Task: estimate the PBEsol result for monoclinic Al4 As6 B1 In1 in Cm (on the lattice of InAl4BP6).
Answer: lowest photon energy hν with α ≥ 10 μm⁻¹ 2.663 eV, reflectance (589 nm) 34.08 %, index of refraction n for 589 nm light 3.794, k at 589 nm 0.198, index of refraction n for 193 nm light 1.272 and k at 193 nm 2.846

Task: estimate the mBJ result for orthorhombic ordered PbS$_{0.25}$Se$_{0.5}$Te$_{0.25}$ in F222.
Answer: lowest photon energy hν with α ≥ 10 μm⁻¹ 1.828 eV, reflectance (589 nm) 49.98 %, index of refraction n for 589 nm light 5.516, index of refraction n for 193 nm light 0.852 and k at 193 nm 1.300

Task: estimate the r2SCAN0 result for cubic CH$_{4}$ in I$\bar{4}$3m.
Answer: lowest photon energy hν with α ≥ 10 μm⁻¹ 10.79 eV, reflectance (589 nm) 2.537 %, index of refraction n for 589 nm light 1.379, k at 589 nm 0.000, index of refraction n for 193 nm light 1.443 and k at 193 nm 0.000

Q: What does r2SCAN+rVV10 give for orthorhombic Cd1 Mg2 O4 Pb1 in Pmm2?
A: The lowest photon energy hν with α ≥ 10 μm⁻¹ is 2.651 eV, the reflectance (589 nm) is 16.25 %, the index of refraction n for 589 nm light is 2.351, the k at 589 nm is 0.014, the index of refraction n for 193 nm light is 1.811 and the k at 193 nm is 1.067.

Task: estimate the MN15-L result for orthorhombic H1 S1 Sc1 Se1 in Cmc2$_{1}$ (+3% biaxial strain in the (010) plane).
Answer: lowest photon energy hν with α ≥ 10 μm⁻¹ 3.001 eV, reflectance (589 nm) 19.08 %, index of refraction n for 589 nm light 2.551, k at 589 nm 0.006, index of refraction n for 193 nm light 1.727 and k at 193 nm 1.209

Task: estimate the TASK result for ScTiNO2 in Imma.
Answer: lowest photon energy hν with α ≥ 10 μm⁻¹ 2.375 eV, reflectance (589 nm) 26.92 %, index of refraction n for 589 nm light 3.121, k at 589 nm 0.315, index of refraction n for 193 nm light 2.119 and k at 193 nm 1.397

Task: estimate the r²SCAN result for tetragonal Be1 Mg1 S4 Zn2 in I$\bar{4}$2m.
Answer: lowest photon energy hν with α ≥ 10 μm⁻¹ 4.588 eV, reflectance (589 nm) 16.26 %, index of refraction n for 589 nm light 2.352, k at 589 nm 0.000, index of refraction n for 193 nm light 3.120 and k at 193 nm 1.911

Task: estimate the MVS result for CaAgSb in Pnma (+1.5% biaxial strain in the (001) plane, other dimensions held).
Answer: lowest photon energy hν with α ≥ 10 μm⁻¹ 1.959 eV, reflectance (589 nm) 42.15 %, index of refraction n for 589 nm light 4.537, k at 589 nm 0.843, index of refraction n for 193 nm light 1.361 and k at 193 nm 1.667

Q: What does MN15-L give for 2H-CuAlO$_{2}$ in P6$_{3}$/mmc?
A: The lowest photon energy hν with α ≥ 10 μm⁻¹ is 2.815 eV, the reflectance (589 nm) is 18.65 %, the index of refraction n for 589 nm light is 2.520, the k at 589 nm is 0.000, the index of refraction n for 193 nm light is 1.679 and the k at 193 nm is 0.617.

Q: What does r²SCAN give for monoclinic Al2 Ga4 N5 P1 in Cm (at 2 GPa)?
A: The lowest photon energy hν with α ≥ 10 μm⁻¹ is 3.811 eV, the reflectance (589 nm) is 19.84 %, the index of refraction n for 589 nm light is 2.606, the k at 589 nm is 0.036, the index of refraction n for 193 nm light is 2.836 and the k at 193 nm is 1.508.

Task: estimate the AK13 result for orthorhombic Ge2 Pb1 S1 Se2 in Imm2 (at 4 GPa).
Answer: lowest photon energy hν with α ≥ 10 μm⁻¹ 1.342 eV, reflectance (589 nm) 51.09 %, index of refraction n for 589 nm light 5.114, k at 589 nm 2.108, index of refraction n for 193 nm light 0.847 and k at 193 nm 1.867

Task: estimate the HSE06 result for orthorhombic As1 B3 In1 Sb3 in Amm2.
Answer: lowest photon energy hν with α ≥ 10 μm⁻¹ 2.573 eV, reflectance (589 nm) 34.08 %, index of refraction n for 589 nm light 3.785, index of refraction n for 193 nm light 1.587 and k at 193 nm 3.063

Q: What does HSE06 give for monoclinic ordered Y$_{3}$Sc$_{0.5}$Ga$_{0.5}$N$_{4}$ in P2/m?
A: The lowest photon energy hν with α ≥ 10 μm⁻¹ is 2.295 eV, the reflectance (589 nm) is 26.93 %, the index of refraction n for 589 nm light is 3.132, the k at 589 nm is 0.272, the index of refraction n for 193 nm light is 2.478 and the k at 193 nm is 0.981.

Q: What does PBEsol give for Cs2PbZn2S4 in C2/m (+1.6% biaxial strain in the (001) plane, other dimensions held)?
A: The lowest photon energy hν with α ≥ 10 μm⁻¹ is 2.879 eV, the reflectance (589 nm) is 23.51 %, the index of refraction n for 589 nm light is 2.882, the k at 589 nm is 0.033, the index of refraction n for 193 nm light is 2.000 and the k at 193 nm is 1.496.

Task: estimate the TASK result for hexagonal LiO in P63/mmc (-1.5% uniaxial strain along [1-100]).
Answer: lowest photon energy hν with α ≥ 10 μm⁻¹ 5.805 eV, reflectance (589 nm) 5.390 %, index of refraction n for 589 nm light 1.605, k at 589 nm 0.000, index of refraction n for 193 nm light 1.849 and k at 193 nm 0.577

Task: estimate the r2SCAN+D3(BJ) result for CI4 in I-42m.
Answer: lowest photon energy hν with α ≥ 10 μm⁻¹ 2.406 eV, reflectance (589 nm) 20.33 %, index of refraction n for 589 nm light 2.565, k at 589 nm 0.410, index of refraction n for 193 nm light 2.071 and k at 193 nm 0.838